HSE06 predicts that calcium at the silicon position in 4H-SiC (on the quasi-cubic site of Si, net spin 1 μB at charge +1 and 2 μB at charge 0) (remark: the spin is unsure; may be a broken-symmetry spin state) has a transition level above valence band (+1/0) of 0.58 eV and a transition level below conduction band (+1/0) of 2.56 eV. DD-PBE0 on HSE06 geometries gives nitrogen at the oxygen position paired with carbon at the oxygen position in α-Al2O3 (charge +1, spin 1, about C1 symmetry, nucleus: O with 4 Al at 1.84 to 2.00 Å, 2.74 Å from the atom with the most spin) (remark: the ground state is unsure) an isotropic ¹⁷O hyperfine coupling a of -9.29 MHz, an axial ¹⁷O hyperfine coupling b (A∥ = a + 2b) of -2.85 MHz, a quadrupole coupling eQVzz/h of ¹⁷O of 2.44 MHz and a net spin on the atom (in its Voronoi cell) of 0.032 electrons. LAK with a full core hole on r2SCAN geometries predicts that an O atom (neighbours Ga at 1.81 Å (which has 5 O), Ga at 1.90 Å (6 O), Ga at 2.23 Å (5 O)) in amorphous Ga2O3 (defect-free, quenched sample 3, 1 eV broadening, energy scale calibrated to ZnO's measured peak) (remark: not checked against measurements; a learned potential made the glass) has a peak cross-section of the O K-edge absorption (1st of 3 peaks) of 0.99 Mb, a peak cross-section of the O K-edge absorption (2nd of 3 peaks) of 0.77 Mb and a peak cross-section of the O K-edge absorption (3rd of 3 peaks) of 0.93 Mb. DD-r2SCAN predicts that Cu on Zn's site next to a vacancy of O in wurtzite ZnO (space group P63mc) (in its lowest form at each charge) (remark: not checked against measurements) has a relaxation volume (charge +2, Fermi level at the valence band top) of 12.9 Å³, a relaxation volume (charge +2, Fermi level at the conduction band bottom) of 17.8 Å³, a slope of the formation energy with tensile biaxial strain in the (001) plane (charge +2, Fermi level at the valence band top) of -209 meV/%, a slope of the formation energy with tensile strain under uniaxial stress along [100] (charge +2, Fermi level at the valence band top, minimum over orientations) of -70 meV/% and a slope of the formation energy with tensile strain under uniaxial stress along [100] (charge +2, Fermi level at the valence band top, maximum over orientations) of -51 meV/%. r2SCAN predicts that an In atom (neighbours O at 2.16, 2.20, 2.21, 2.28 and 2.47 Å; H at 1.73 Å; nearest metal Zn at 2.81 Å; 1.73 Å from the defect) at an O vacancy holding two H (charge 0; as two H on metals; the missing O was bonded to 1 In, 1 Ga and 2 Zn; nearest metals Ga at 1.9 Å, Zn at 2.1 Å, Zn at 3.1 Å, In at 3.3 Å and In at 3.4 Å) in InGaZnO4 quenched into the amorphous state at 270 K ps⁻¹ (remark: not checked against measurements; a learned potential made the glass; includes a lasting rearrangement of the glass; with the core hole its sign may differ) has an initial-state In 1s binding-energy shift (relative to its element's mean in the defect-free film) of 0.04 eV and an initial-state In 1s binding-energy shift (relative to the same atom without the defect) of -0.17 eV. ωB97M-V/SMD//B3LYP-D4 with no outer waters predicts that the aqueous conversion of [Hg(NH3)(H2O)5]²⁺ (distorted octahedral, singlet) to [Hg(NH3)(H2O)3]²⁺ (seesaw, singlet) (balanced by liquid water) (remark: not checked against measurements) has a standard Gibbs energy change at 25 °C of -4.3 kJ/mol. harmonic transition-state theory on optB88-vdW//rev-vdW-DF2 gives the bond scission of adsorbed NHN that gives NH* and N* on ruthenium (10-11) (remark: the same calculation in rev-vdW-DF2 missed its lab check on barriers) a log10 of the forward rate constant in s⁻¹ (200 °C) of 8.7, a log10 of the forward rate constant in s⁻¹ (300 °C) of 9.5, a log10 of the forward rate constant in s⁻¹ (400 °C) of 10.1 and a log10 of the backward rate constant in s⁻¹ (300 °C, per site at unit coverages) of -5.8. ωB97X-D3(BJ) predicts that the product complex for the gas-phase ligand-exchange reaction TaF5 + SiH2I2 → TaF4I + SiH2FI (singlet) has a Ta-F distance (bond that the reaction breaks) of 2.29 Å, a Ta-F Mayer bond order (bond that the reaction breaks) of 0.22, a Si-I distance (bond that the reaction breaks) of 3.54 Å, a Si-I Mayer bond order (bond that the reaction breaks) of 0.06, a Ta-I distance (bond that the reaction forms) of 2.71 Å and a Ta-I Mayer bond order (bond that the reaction forms) of 1.01. PBEsol on HSE06 geometries predicts that a substitutional iron atom in Si (charge -1, spin 5/2, about Td symmetry, nucleus: Si with 4 Si at 2.35 to 2.36 Å, 5.94 Å from the atom with the most spin, mean of 12 alike) (remark: not a gapped ground state in this method) has a net spin on the atom (in its Voronoi cell) of 0.023 electrons. ωB97X-D3(BJ) predicts that gaseous PdOF (name: fluorooxopalladium) has a Pd-O distance of 1.747 Å, a Pd-F distance of 1.894 Å and a F-Pd-O angle of 180 degrees. r2SCAN-D4//ωB97X-D3(BJ) gives the gas-phase dissociative ionization e⁻ + ZrCl2(OH) → ZrCl(OH)⁺ + Cl + 2 e⁻ (remark: not checked against measurements) a thermochemical threshold energy at 0 K of 12.04 eV. r2SCAN+rVV10 gives the polar o-phase of HfO2 (Pca2₁) ((011) film at -2% biaxial strain) (remark: not checked against measurements) a lattice constant a of 5.126 Å, a lattice constant b of 5.023 Å and a lattice constant c of 5.033 Å. HSE06 predicts that Hf-site Mo in free-standing 1T-HfSe2 single layer (remark: a carrier spreads over the cell; such sites, shapes and spins missed their lab check) has a distance from the Mo atom to its nearest neighbour, Se (charge 0) of 2.65 Å and a Bader charge of the Mo atom (charge 0) of 1.20 e. DD-PBE0 gives a peroxy linkage formed by self-trapped holes (charge state +2) in an amorphous oxide of Ga and Zn in the atomic ratio 5:1 (on atoms within a few Å of an O site at the top of the valence band, originally bonded to Ga at 1.88 Å, Ga at 1.91 Å, Zn at 1.92 Å) (remark: a learned potential made the glass; not checked against measurements, and a related check on crystals missed; one site in one model) a transition level below conduction band (+2/0) of 3.16 eV and a transition level above valence band (+2/0) of 1.46 eV. PBEsol predicts that the polar Pca2₁ phase of ZrO2 with 6.25 cat.% Lu and compensating vacancies on 1.56% of O sites (stress-free, one quasi-random Zr30Lu2O63 cell) (remark: not checked against measurements) has a Hill bulk modulus of 205 GPa and a Hill shear modulus of 96 GPa. LAK on r2SCAN geometries gives Ta-doped β-Ga2O3 (C2/m, 8.33% of Ga sites substituted, 3.2×10²¹ cm⁻³) (periodic array of neutral dopants, site beside 6 O, at the undoped r2SCAN lattice, no spin-orbit coupling) (remark: the same calculation in HSE06 missed its lab check; dopant states pin the Fermi level, so the carrier count is an estimate) an optical effective mass along a (undoped host with as many electrons in rigid bands) of 0.531 m_e, an optical effective mass along b (undoped host with as many electrons in rigid bands) of 0.505 m_e and an optical effective mass normal to a and b (undoped host with as many electrons in rigid bands) of 0.506 m_e. optB88-vdW//rev-vdW-DF2 predicts that N adatom overlayer on Co/Si-terminated CoSi(100) (1.17 nm² cell) (remark: not checked against measurements; the surface itself rearranges; at best metastable in rev-vdW-DF2; lies above a mixture of thinner and denser layers in rev-vdW-DF2; may be far too high, as forms that rebuild the surface were set aside) has a mean formation energy per adsorbate (10.2 per nm², against N2(g)) of 0.03 eV and a mean formation energy per adsorbate (11.9 per nm², against N2(g)) of 0.04 eV. optB88-vdW//rev-vdW-DF2 gives splitting of HCOOH* into HCO* and OH* on the (110) face of molybdenum with preadsorbed chlorine at 8.9 × 10¹⁴ cm⁻² (1.12 nm² cell) (remark: not checked against measurements; the layer rearranges into a higher form than its reference, and a lower one may exist) a reaction energy (each species adsorbed separately) of -0.58 eV. binary-encounter-Bethe (BEB) theory on Hartree-Fock orbitals with an ωB97M-V threshold gives gaseous GaEtCl2 (name: dichloro(ethyl)gallium) (remark: not checked against measurements) an electron-impact ionization rate coefficient (Maxwellian electrons, kT = 2 eV) of 2.1e-16 m³/s, an electron-impact ionization rate coefficient (Maxwellian electrons, kT = 3 eV) of 2.1e-15 m³/s, an electron-impact ionization rate coefficient (Maxwellian electrons, kT = 5 eV) of 1.6e-14 m³/s and an electron-impact ionization rate coefficient (Maxwellian electrons, kT = 10 eV) of 9.3e-14 m³/s. r2SCAN+rVV10 predicts that the reaction OH* + phenol → OPh* + H2O on methyl-terminated amorphous SiO2 with residual OH (2.8 Si-CH3 and 1.4 OH per nm²), a model of SiOCH (1.45 nm² cell) (remark: this method missed its lab check on barriers; one patch of a glass that a learned potential made; the slab may have a lower form) has an activation barrier (from the adsorbed state) of 1.46 eV and a transition-state energy (relative to the separated reactants) of 0.62 eV. r2SCAN+rVV10 predicts that strontium-doped tetragonal HfO2 (space group P42/nmc) with Sr on 3.12% of its cation sites and compensating vacancies on 1.56% of its O sites (clamped to the polar phase's (111) plane at -3% biaxial strain, in its own lowest orientation, one quasi-random Hf31SrO63 cell) (remark: the tetragonal cell is distorted, and is tetragonal only on average) has a volume per cation site of 33.55 Å³ and a mean in-plane stress (positive if tensile) of -1.5 GPa. harmonic transition-state theory on optB88-vdW//rev-vdW-DF2 predicts that CH2OH* → HCHO* + H* on Al/Rh-terminated RhAl(110) (remark: the same calculation in rev-vdW-DF2 missed its lab check on barriers) has a log10 of the forward rate constant in s⁻¹ (200 °C) of 8.9, a log10 of the forward rate constant in s⁻¹ (300 °C) of 9.6, a log10 of the forward rate constant in s⁻¹ (400 °C) of 10.1 and a log10 of the backward rate constant in s⁻¹ (300 °C, per site at unit coverages) of 5.6. harmonic transition-state theory on r2SCAN+rVV10//rev-vdW-DF2 predicts that TiN(100), N/Ti-terminated: cyclo[CH2CH2CH2CH2CHCH]* → cyclo[CH2CH2CH2CHCHCH]* + H* (remark: the same calculation in rev-vdW-DF2 missed its lab check on barriers) has a log10 of the forward rate constant in s⁻¹ (200 °C) of 0.7, a log10 of the forward rate constant in s⁻¹ (300 °C) of 2.7, a log10 of the forward rate constant in s⁻¹ (400 °C) of 4.1, a log10 of the backward rate constant in s⁻¹ (300 °C, per site at unit coverages) of 5.1 and a log10 of the reaction probability per collision from the gas (300 °C) of -7.1. scalar-relativistic r2SCAN predicts that an isolated pair of neutral Rb and Ir atoms (lowest electronic state found, spin-unrestricted) has a net number of unpaired spins (1.4 Å apart) of 0.00, a net number of unpaired spins (1.5 Å apart) of 0.00, a net number of unpaired spins (1.6 Å apart) of 0.00, a net number of unpaired spins (1.8 Å apart) of 0.00, a net number of unpaired spins (2 Å apart) of 2 and a net number of unpaired spins (2.2 Å apart) of 2.